CuCd2GaS4 in Pmn21 was studied in r2SCAN, where its calculated Eg equals 1.1 eV.

Within r2SCAN, delafossite CoO2Pt (11-20) (no spin) is found to have a surface energy γ of 2.0 J/m^2.